First-principles data

Ba2MgTeO6 (Fm-3m) was studied in PET-OMAD-S (machine-learned potential), where its volume per atom equals 13.7 Å3/atom.
V₂W (P3̄m1) was studied in PET-MAD-S 1.6 (machine-learned potential), where its formation enthalpy equals -0.10 eV atom⁻¹.
Within DFT (r2SCAN), Zr7Cr (Cmmm) (on the lattice of Ta7Cr) is found to have a density of states within about 0.2 eV of the Fermi energy of 1.136 states/eV per atom.
Measurements on InSe (rhombohedral, R3m) at ambient pressure find a smallest direct gap of 1.35 eV. Within evGW0@r2SCAN, gamma-InSe (at 3 GPa) is found to have a computed minimum direct band gap of 1.430 eV.
ordered Ta₁.₅Nb₀.₅Mo (P4/mmm) was studied in DFT-PBEsol, where its bulk elastic modulus equals 224 GPa.
Within hybrid DFT (HSE06), Gd3CsNa2S6 (C2/m) is found to have a computed band gap Eg of 3.19 eV.
Zr₄Nb₄SiGe₃ (I4mm) was studied in r2SCAN+SOC, where its volume per atom equals 18.6 Å3/atom.
Cu₂AgZn (P4/mmm) (on the lattice of Pd2AgZn) was studied in DFT (r2SCAN), where its mean nearest-neighbor separation equals 2.652 Å and its mean distance between the copper site and the 13 closest atoms equals 2.812 Å.
Within optB88-vdW, TiAl (P6̄m2) is found to have a density of states within about 0.2 eV of the Fermi energy of 1.292 states/eV per atom and a mean carrier speed at the Fermi energy of 2.837 10⁵ m/s.
Within DFT (r2SCAN), SrCaCu2Ga2 (P-3m1) is found to have a density of states within about 0.2 eV of the Fermi energy of 0.639 states/eV per atom, a Drude plasma energy ħω_p averaged over directions of 5.466 eV, a Drude ħω_p (ab-plane component) of 6.140 eV, a free-carrier plasma energy in the c direction of 3.774 eV, a mean ρ0 × λ over crystal directions of 11.39 10⁻¹⁶ Ω m² and an in-plane ρλ product of 9.160 10⁻¹⁶ Ω m².
Within DFT-PBEsol, monoclinic wolframite-type CuWO₄ (+2% biaxial strain in the (010) plane) (remark: not the ground state) is found to have a magnetic moment per atom of 0.16 μ_B/atom.
Ba₂RuAlO₆ (Fm3̄m) (+3% shear strain between [110] and [001]) was studied in PBEsol+DMFT (remark: not the ground state), where its max. long-lived d moment (PM state) equals 2.297 Bohr magnetons and its largest instantaneous d-shell magnetic moment equals 2.624 Bohr magnetons.
Pd₂AuAgSn (P3m1) was studied in SCAN, where its density of states within about 0.2 eV of the Fermi energy equals 0.433 states/eV per atom.
Gd₂ScInO (P4/mmm) was studied in PBEsol+U (remark: not the ground state), where its volume per atom equals 20.5 Å3/atom.
Ti₆IrBi (Pm3̄) was studied in DFT (LDA) (remark: doubtful: it includes the strain energy of another functional's geometry), where its formation enthalpy equals -0.38 eV atom⁻¹.
Within BLYP, B2Al4AsSb5 (P3m1) (+2.25% shear strain between [0001] and [1-100]) is found to have an energy relative to the unstrained structure of 1.352 meV/atom and a shearing stress of 0.721 GPa.
Within rigid-ion Morse (force field), Sn₂GeSiO₈ (C2/m) is found to have a volume per atom of 10.4 Å3/atom.
Within DFT (LDA), Li2ClI (I-42d) (-3% biaxial strain in the (001) plane) is found to have an energy relative to the unstrained structure of 2.563 meV/atom and a mean in-plane stress (negative in compression) of -0.596 GPa.
MgTi₅ (P6̄m2) was studied in DFT-PBEsol, where its volume per atom equals 17.5 Å3/atom.
Within DFT-PBEsol, Ga4Bi2AsSb (P3m1) is found to have a frequency of the lowest Γ-point optical mode (negative values denote imaginary frequencies) of 23.95 1/cm.
Within DFT (LDA), SrCaPt₃Zn (R3m) (+1.5% uniaxial strain along [1-100], other dimensions held) is found to have a density of states within about 0.2 eV of the Fermi energy of 0.274 states/eV per atom, an energy relative to the unstrained structure of 2.977 meV/atom and a tension-positive uniaxial stress of 3.328 GPa.
Ti₄NbC₄ (I4/m) was studied in r2SCAN+SOC, where its density of states within about 0.2 eV of the Fermi energy equals 0.400 states/eV per atom.
Within hybrid DFT (HSE06), CoCu₈ (I4/mmm) is found to have a density of states within about 0.2 eV of the Fermi energy of 0.258 states/eV per atom, a spin polarization P close to the Fermi level of -7.43 % and a highest spin magnetic moment among all atomic sites of 2.001 Bohr magnetons.
Mg2ZnSeTe2 (I-4m2) was studied in HISS, where its computed minimum direct band gap equals 2.814 eV and its harmonic mean of the directional hole effective masses equals 0.412 m0.